Computed values

We ran r2SCAN on YCrO3 (Pnma) (remark: not the ground state) and found that its magnetic moment is 0.60 Bohr magnetons per atom.